Q: What does DFT (r2SCAN) give for the (110) face of NaPtRhO4 in Imma?
A: The ionization energy is 5.09 eV.

Task: estimate the r2SCAN+U result for the (100) face of MnIn2O4 in Fd-3m.
Answer: ionization energy 5.02 eV

Task: estimate the DFT (r2SCAN) result for the (111) face of Rb2LiFeF6 in Fm-3m.
Answer: ionization energy 5.64 eV

Task: estimate the DFT (r2SCAN) result for the (010) surface of Cu2ZnBSe3Cl in Pmn21.
Answer: ionization energy 5.06 eV